Simulation summary

compound	space group	case	theory	remark	result
MgY2Cd	P4mm	-	vdW-DF	-	electronic DOS in a window of about ±0.2 eV centered on the Fermi energy 1.141 states/eV per atom; Fermi-surface average of vF 3.323 10⁵ m/s
Pd5InP	P4/mmm	-	AM05	-	electronic DOS in a window of about ±0.2 eV centered on the Fermi energy 0.147 states/eV per atom
Ba2RuZnO6	Fm-3m	+2% uniaxial strain parallel to [111]	PBEsol	not the ground state	electronic DOS in a window of about ±0.2 eV centered on the Fermi energy 0.517 states/eV per atom; spin polarization near EF 87.41 %; highest spin moment of any atom 1.029 Bohr magnetons; E(ε) − E(0) 3.044 meV atom⁻¹; uniaxial tensile stress (negative in compression) 3.762 GPa
Rh2Ni	Immm	-	vdW-DF-cx	-	electronic DOS in a window of about ±0.2 eV centered on the Fermi energy 1.735 states/eV per atom; Fermi-surface average of vF 2.636 10⁵ m/s
ZrWCoSi2	I-4m2	-	AM05	-	electronic DOS in a window of about ±0.2 eV centered on the Fermi energy 0.887 states/eV per atom; spin polarization near EF -32.63 %; highest spin moment of any atom 0.819 Bohr magnetons
Co2HfSi2	I4/mmm	(110) biaxial strain, ε = -1%	HSE06	-	electronic DOS in a window of about ±0.2 eV centered on the Fermi energy 0.283 states/eV per atom; E(ε) − E(0) 3.863 meV atom⁻¹; mean in-plane stress σ∥ (positive = tensile) -4.827 GPa
FeNi2Te4	C2/m	-	rev-vdW-DF2	-	electronic DOS in a window of about ±0.2 eV centered on the Fermi energy 0.840 states/eV per atom
InAsO2	R-3m	-	optB86b-vdW	-	electronic DOS in a window of about ±0.2 eV centered on the Fermi energy 0.154 states/eV per atom; Fermi-surface average of vF 10.44 10⁵ m/s
SrLaCuIn	F-43m	-	vdW-DF	-	electronic DOS in a window of about ±0.2 eV centered on the Fermi energy 0.789 states/eV per atom; Fermi-surface average of vF 3.873 10⁵ m/s
NiCuSb2	P-3m1	(11-20) biaxial strain, ε = +1%	PBEsol	-	electronic DOS in a window of about ±0.2 eV centered on the Fermi energy 0.388 states/eV per atom; Fermi-surface average of vF 7.270 10⁵ m/s; E(ε) − E(0) 1.881 meV atom⁻¹; mean in-plane stress σ∥ (positive = tensile) 1.580 GPa
IrCu3	I4/mmm	-	r2SCAN	-	electronic DOS in a window of about ±0.2 eV centered on the Fermi energy 0.719 states/eV per atom; Fermi-surface average of vF 2.530 10⁵ m/s; unscreened plasma energy averaged over polarisation directions 3.233 eV; ħω_p,ab 3.552 eV; Drude plasma energy ħω_p along the c axis 2.474 eV; directionally averaged resistivity–mean free path product 14.40 10⁻¹⁶ Ω m²
Zr3TaC2N2	R-3m	-1.5% biaxial strain in the (0001) plane	r2SCAN+D3(BJ)-ATM	-	electronic DOS in a window of about ±0.2 eV centered on the Fermi energy 0.287 states/eV per atom; E(ε) − E(0) 9.282 meV atom⁻¹; mean in-plane stress σ∥ (positive = tensile) -8.416 GPa